Simulation summary

SrPtZn [P4/nmm] by r²SCAN → heat of formation -0.75 eV atom⁻¹
tetragonal BaCuSeF [No. 129] by HSE → heat of formation -2.23 eV atom⁻¹
hexagonal TaWSi [No. 189] by r2SCAN-L → heat of formation -0.37 eV atom⁻¹
rhombohedral RbLi2AsCl6 [No. 148] by HSE → heat of formation -1.45 eV atom⁻¹
orthorhombic Cs3RbOBr2 [No. 71] by r²SCAN → heat of formation -1.69 eV atom⁻¹
rhombohedral Ni3AuSb8 [No. 148] by GGA-PBEsol → heat of formation -0.19 eV atom⁻¹
tetragonal Li3ZnSc8Ni4 [No. 139] by r²SCAN → heat of formation -0.25 eV atom⁻¹
Cd3ZnSTe2Se [Pm] by HSE → heat of formation -0.61 eV atom⁻¹